DFT results

compound	space group	theory	remark	energy of mixing from AlB3N4 and AlGa3N4 in the Amm2 structure [meV/atom]
AlGaB2N4	Amm2	r²SCAN+D3(BJ)	doubtful: it includes the strain energy of another functional's geometry	152.0